Simulation summary

| Compound | Space group | Method | Formation energy [eV per atom] |
|---|---|---|---|
| Cs₄Sn₃S₃ | Fmm2, #42 | r²SCAN | -0.73 |
| ScTaPt2 | Amm2 | PBEsol | -0.86 |